rev-vdW-DF2 run on CH₃C(C)C(C)CH(ads) on Ru(10-11) (remark: this method missed its lab check) finished: formation energy (against CH4(g) and H2(g)) = 5.01 eV
rev-vdW-DF2 run on CH3CH2CH adsorbed on Mo(110) (remark: this method missed its lab check) finished: formation energy (against CH4(g) and H2(g)) = 1.27 eV